r2SCAN+SOC run on SnSi4C5 in Imm2 finished: enthalpy of formation = -0.08 eV atom⁻¹
r2SCAN+D3(BJ) run on HgTlF6 in P-1 finished: enthalpy of formation = -1.56 eV atom⁻¹
PBEsol run on YPt4In in #216 finished: enthalpy of formation = -0.80 eV atom⁻¹
MACE-MPA-0+D3(BJ) (machine-learned potential) run on Ba3CaTa2O9 in P-3m1 finished: enthalpy of formation = -3.28 eV atom⁻¹